Simulation summary

Compound, Space group, System, Theory, Remark, Result
Ge5Se6, C2/m, "neutral Ge vacancy (site 1 of 3), 33-atom cell", DFT (PBEsol), -, average outward displacement of the defect's nearest neighbors -0.028 Å; maximum atomic displacement in the host lattice 0.220 Å
hexagonal CGaMnTi, #187, "neutral missing C atom, cell size N_atoms = 32", r2SCAN meta-GGA, -, average outward displacement of the defect's nearest neighbors 0.033 Å; maximum atomic displacement in the host lattice 0.059 Å
trigonal AcHLiSb, #156, "neutral missing Sb atom, cell size N_atoms = 32", r2SCAN meta-GGA, -, average outward displacement of the defect's nearest neighbors -0.235 Å; maximum atomic displacement in the host lattice 0.260 Å
tetragonal Cr2O8SrY, #119, "neutral missing O atom (site 2 of 2), cell size N_atoms = 36", DFT (PBEsol), -, average outward displacement of the defect's nearest neighbors 0.189 Å; maximum atomic displacement in the host lattice 0.403 Å
trigonal Al2C2CrTa3, #156, "neutral antisite Al on the Ta sublattice (site 3 of 3), cell size N_atoms = 32", r2SCAN meta-GGA, -, average outward displacement of the defect's nearest neighbors -0.023 Å; maximum atomic displacement in the host lattice 0.037 Å
tetragonal CuPd14Ta, #123, "neutral antisite Cu on the Pd sublattice (site 5 of 5), cell size N_atoms = 32", r2SCAN meta-GGA, -, average outward displacement of the defect's nearest neighbors -0.034 Å; maximum atomic displacement in the host lattice 0.121 Å
orthorhombic NiPd2Se4, #74, "neutral missing Ni atom, cell size N_atoms = 28", r2SCAN meta-GGA, -, average outward displacement of the defect's nearest neighbors 0.012 Å; maximum atomic displacement in the host lattice 0.089 Å
Na5InS4, P21/m, "neutral S vacancy (site 2 of 3), 40-atom cell", r2SCAN meta-GGA, -, average outward displacement of the defect's nearest neighbors 0.032 Å; maximum atomic displacement in the host lattice 0.806 Å
monoclinic Au2Cs3P2Rb, #6, "neutral antisite Au on the Cs sublattice (site 1 of 3), cell size N_atoms = 32", r2SCAN meta-GGA, -, average outward displacement of the defect's nearest neighbors -0.156 Å; maximum atomic displacement in the host lattice 1.286 Å
CaFe2Al3, Cmcm, "neutral Al-on-Fe antisite, 24-atom cell", r2SCAN meta-GGA, -, average outward displacement of the defect's nearest neighbors 0.065 Å; maximum atomic displacement in the host lattice 0.118 Å
tetragonal FeRh3Sc4, #139, "neutral antisite Sc on the Rh sublattice (site 2 of 2), cell size N_atoms = 32", r2SCAN meta-GGA, -, average outward displacement of the defect's nearest neighbors 0.090 Å; maximum atomic displacement in the host lattice 0.123 Å
tetragonal Ca2Cu4P5Pd2, #139, "neutral missing Ca atom, cell size N_atoms = 26", r2SCAN meta-GGA, -, average outward displacement of the defect's nearest neighbors -0.049 Å; maximum atomic displacement in the host lattice 0.152 Å
tetragonal Al8CaFe4, #139, "neutral missing Fe atom, cell size N_atoms = 26", r2SCAN meta-GGA, -, average outward displacement of the defect's nearest neighbors 0.016 Å; maximum atomic displacement in the host lattice 0.065 Å
Ta3In2Se6, C2, "neutral Ta-on-Se antisite, 33-atom cell", DFT (PBEsol), -, average outward displacement of the defect's nearest neighbors -0.041 Å; maximum atomic displacement in the host lattice 0.668 Å
cubic Cr4IrMo, #216, "neutral missing Mo atom, cell size N_atoms = 24", r2SCAN meta-GGA, -, average outward displacement of the defect's nearest neighbors -0.021 Å; maximum atomic displacement in the host lattice 0.030 Å
Mn2CuGe, P4/mmm, "neutral Ge vacancy, 32-atom cell", r2SCAN meta-GGA, -, average outward displacement of the defect's nearest neighbors -0.013 Å; maximum atomic displacement in the host lattice 0.063 Å
hexagonal AuBaSb, #194, "neutral antisite Au on the Sb sublattice, cell size N_atoms = 24", r2SCAN meta-GGA, -, average outward displacement of the defect's nearest neighbors 0.030 Å; maximum atomic displacement in the host lattice 0.035 Å
IrCoCuSi, F-43m, "neutral Ir vacancy, 32-atom cell", DFT (PBEsol), -, average outward displacement of the defect's nearest neighbors -0.320 Å; maximum atomic displacement in the host lattice 0.677 Å
MnPd6In, P4/mmm, "neutral Mn vacancy, 32-atom cell", r2SCAN meta-GGA, -, average outward displacement of the defect's nearest neighbors -0.012 Å; maximum atomic displacement in the host lattice 0.013 Å
hexagonal B2Nb4PSn, #187, "neutral missing P atom, cell size N_atoms = 32", r2SCAN meta-GGA, -, average outward displacement of the defect's nearest neighbors 0.024 Å; maximum atomic displacement in the host lattice 0.041 Å
monoclinic Ca2Ge2Mn, #12, "neutral missing Ca atom (5-fold site), cell size N_atoms = 30", DFT (PBEsol), -, average outward displacement of the defect's nearest neighbors 0.027 Å; maximum atomic displacement in the host lattice 0.210 Å
rhombohedral AlAs7Ga5In, #160, "neutral missing As atom (site 4 of 7), cell size N_atoms = 42", r2SCAN meta-GGA, "doubtful: the cells may differ in a second way, such as a distortion that only some of them made, so their differences needn't come from the stated change", average outward displacement of the defect's nearest neighbors -0.185 Å; maximum atomic displacement in the host lattice 0.639 Å
AgCu2, I4/mmm, "neutral Ag vacancy, 27-atom cell", r2SCAN meta-GGA, -, average outward displacement of the defect's nearest neighbors -0.045 Å; maximum atomic displacement in the host lattice 0.112 Å
trigonal AuCa3Ge2Sn3, #157, "neutral missing Sn atom, cell size N_atoms = 27", r2SCAN meta-GGA, doubtful: the result may have an error that comes from the set-up or the analysis, average outward displacement of the defect's nearest neighbors 0.102 Å